First-principles data

With r2SCAN, we obtain for Cd_Hf in monoclinic HfO₂ in P2₁/c, no. 14 (spin magnetic moments of 0 and 1 μB in charge states 0 and -1, respectively) (remark: one charge is never the lowest (negative U); such values missed their lab check) an E_rel (q = -1, from the q = 0 geometry) of 4.02 eV.